{"compound": "wurtzite GaN", "system": "gold interstitial defect, charge +2, spin 1/2, about Cs symmetry, nucleus: N with 2 Ga at 1.89 Å and 1 Au at 1.90 Å, with the most spin", "method": "HSE06 hybrid DFT", "isotropic hyperfine parameter A_iso of ¹⁴N [MHz]": 28.5, "dipolar hyperfine coupling T of ¹⁴N (A∥ = A_iso + 2T) [MHz]": 35.7, "quadrupolar coupling constant C_Q for nitrogen-14 [MHz]": 3.71, "quadrupole asymmetry parameter": 0.48, "Voronoi atomic spin population ρ [electrons]": 0.736, "s contribution to the site's PAW-sphere spin magnetisation [electrons]": 0.019}
{"compound": "wurtzite AlN", "space_group": "P63mc", "system": "Zn on Al's site next to a vacancy of Al, charge -1, spin 3/2, about Cs symmetry, nucleus: N with 3 Al at 1.84 Å, 3.24 Å from the atom with the most spin", "method": "DD-PBE0 on HSE06 geometries", "isotropic hyperfine parameter A_iso of ¹⁴N [MHz]": 9.08, "dipolar hyperfine coupling T of ¹⁴N (A∥ = A_iso + 2T) [MHz]": 5.28, "quadrupolar coupling constant C_Q for nitrogen-14 [MHz]": 1.94, "Voronoi atomic spin population ρ [electrons]": 0.336}